## C3 N1 Ti4 (No. 166)
PBEsol results
lattice constant a: 3.023 Å
lattice constant c: 29.58 Å
density: 5.139 g/cm³
mean distance to the nearest neighbour: 2.122 Å
shortest distance from N to its first shell of neighbours: 2.147 Å
longest distance from N to its first shell of neighbours: 2.147 Å

## W3MoS6Te2 (Pm), +1.5% biaxial strain in the (001) plane
r²SCAN+D3(BJ) results
remark: doubtful
mean electron effective mass: 0.63 m_e

## MgCdZn2O4 (P3m1), -3% uniaxial strain along [1-100]
PBEsol results
lattice constant a: 3.250 Å
lattice constant c: 21.84 Å
density: 5.394 g/cm³
mean distance to the nearest neighbour: 1.986 Å
shortest distance from Mg to its first shell of neighbours: 1.955 Å
longest distance from Mg to its first shell of neighbours: 1.990 Å

## R8 Si
r2SCAN results
shear modulus (Hill average): 73.20 GPa
Young's modulus (Hill average): 171.8 GPa
energy relative to the Cmcm structure: 86.68 meV/atom
Poisson's ratio (Hill average): 0.174
Vickers hardness (empirical estimate): 11.05 GPa
longitudinal speed of sound in a polycrystal: 8.489 km/s
lab value: Si (Fd-3m): shear modulus 66.7 GPa (298 K, Voigt-Reuss-Hill average), Young's modulus 165 GPa, longitudinal speed of sound 9101 m/s, or 9.101 km/s; Si (diamond, Fd-3m): Poisson's ratio 0.22 (single crystal), Knoop hardness 1150 kgf/mm² (300 K)

## InScSTe2, sheet, +1% biaxial strain in its plane
HSE06 results
remark: doubtful
ionization energy: 5.44 eV

## As2 K2 Ni1 (No. 63)
PET-OMat-S (machine-learned potential) results
formation energy: -0.39 eV/atom

## AgRu3Si2 (P6/mmm)
PW91 results
spin polarisation near the Fermi level: -20.54 %
largest spin moment on one atom: 0.612 μB

## La8 Te1 (No. 189), under biaxial strain of +1.5% in the (11-20) plane
PBEsol results
strain normal to the (11-20) plane: -1.352 %

## Ni1 Ru5 Ti4 (No. 123), under biaxial strain of -1.5% in the (110) plane
PBEsol results
density of states within about 0.2 eV of the Fermi level: 0.787 states/eV per atom
spin polarisation near the Fermi level: -10.25 %
largest spin moment on one atom: 0.541 μB
energy relative to the unstrained cell: 8.628 meV/atom
mean in-plane stress, positive in tension: -6.882 GPa

## ordered HfGe<sub>0.5</sub>Si<sub>0.5</sub>O<sub>4</sub> (No. 82), under biaxial strain of +1.2% in the (110) plane
PBEsol results
remark: doubtful
hole mass (harmonic mean over directions): 1.429 m_e

## Mg2GeSiO6 (Cc)
RPBE+D3 results
mean electron effective mass: 0.44 m_e

## ordered InTe<sub>0.25</sub>Se<sub>0.5</sub>S<sub>0.25</sub> (No. 156), P3m1 configuration, 12% heteroatomic pairs
PBE+D3 results
remark: doubtful: it includes the strain energy of another functional's geometry
energy relative to the P3m1 order with 0% unlike pairs: -0.110 meV/atom

## CdCl2-type NiO<sub>2</sub>, initial structure: C2/m
vdW-DF2 results
volume: 10.7 Å³/atom

## KAlNb2O6 (I-42m), on the lattice of KScNb2O6
PBEsol results
mean distance to the nearest neighbour: 2.048 Å
mean distance from the Al site to its 4 nearest neighbours: 1.954 Å

## S1 Se3 W1 Zr1 (No. 156)
rSCAN results
theoretical band gap: 0.00 eV

## cotunnite-type CaH<sub>2</sub> (No. 62)
r2SCAN results
mean electronic relative permittivity: 4.094
long-wavelength refractive index (mean over directions): 2.023

## Ge2 Sb1 Sc1 Se5 (No. 156), +3% strain applied along the [1-100] axis
rev-vdW-DF2 results
lattice constant a: 4.043 Å
lattice constant c: 15.88 Å
density: 5.323 g/cm³
mean distance to the nearest neighbour: 2.703 Å
shortest distance from Ge to its first shell of neighbours: 2.697 Å
longest distance from Ge to its first shell of neighbours: 3.011 Å

## Lu2 O9 Si3 (No. 193)
PBE results
mean electron effective mass: 0.51 m_e

## Ba2ZrTiO6 (P4/mmm), +1.2% shear strain between [100] and [001]
optB88-vdW results
remark: doubtful
mean electron effective mass: 0.71 m_e

## ordered In<sub>0.5</sub>Ga<sub>0.5</sub>P<sub>0.5</sub>Sb<sub>0.5</sub> (No. 25)
PBEsol results
lowest optical phonon at the zone centre (negative if imaginary): 48.86 cm⁻¹

## Co2SiO4 (Fd-3m), +3% biaxial strain in the (001) plane
SevenNet-l3i5 (machine-learned potential) results
energy relative to the unstrained cell: 3.963 meV/atom
mean in-plane stress, positive in tension: 3.615 GPa

## Co1 Fe3 Pt4 (No. 12)
EAM (force field) results
volume: 12.8 Å³/atom

## LaYGeI2, sheet, +1.5% biaxial strain in its plane
LDA (VWN) results
mean electron effective mass: 0.27 m_e

## S1 Zn1 (No. 194)
PBEsol results
energy relative to the R3m structure: 293.1 meV/atom